Calculated properties

formula & case & theory & remark & core-level As 3d binding-energy shift (relative to the perfect crystal) [eV] \\
\hline
CuAu-type InGaAs$_2$ & Si$_{Ga}$–Zn$_{Ga}$ pair, In and Ga in alternate (001) planes (the real alloy is mostly random), charge 0, atom: As with 1 Si at 2.37 Å, 1 Zn at 2.53 Å and 2 In at 2.64 Å, 2.4 Å from the defect & PBEsol ΔSCF on r²SCAN geometries & such values missed their lab check; one k-point can split like atoms by about 0.3 eV & 0.07 \\